DFT results

Crystal; System; Method; Remark; Result
CsCl-type RuAl Σ3 (111)[1-10] symmetric tilt boundary with Mn replacing Al; solute coverage 3.24 atoms/nm²; DFT-LDA; the solute's site lies off the boundary plane; Mn dopant magnetic moment 2.56 Bohr magnetons
InGaZnO4 in the amorphous state; "O atom (bonded to 1 In, 1 Ga and 1 Zn; 3.59 Å from the defect) at an O vacancy holding two H (charge +2; as one H on metal and a hydroxyl; the missing O was bonded to 3 In and 1 Ga; nearest metals In at 2.1 Å, In at 2.2 Å, Ga at 2.3 Å, In at 2.4 Å and Ga at 3.4 Å)"; r²SCAN; "such values missed their lab check; a learned potential made the glass"; "¹⁷O quadrupole coupling C_Q (eQV_zz/h) 4.76 MHz; electric field gradient asymmetry parameter 0.38"
0.5 ML O(3-fold hollow)/Mo(110)-(2×1); "surface Mo atom (bonded to H, O and 10 Mo, and to C of the adsorbate; 1.2 Å below the adsorbate-free surface's top heavy atom) beside reacted InMe3 (split into CH3In (on Mo) and 2 × CH3 (on Mo)), 0.89 nm⁻² coverage"; PBEsol ΔSCF on r2SCAN+rVV10 geometries; "its lab check passed, but had no case like this; other products may be lower"; "BE(Mo 3d5/2) relative to the Fermi edge with single-line experimental calibration 228.01 eV; ΔBE(Mo 3d5/2) vs. the substrate peak 0.12 eV"
MgF2(110) facet; reaction Mg* + F* + SiH4(g) → MgH* + SiH3F(g) at a top Mg atom (originally bonded to 5 F), surface area of 1.58 nm² per cell; HSE06-D3(BJ)//r2SCAN+rVV10; "not checked against measurements; a state may be metastable"; reaction energy of the ligand's uptake 1.34 eV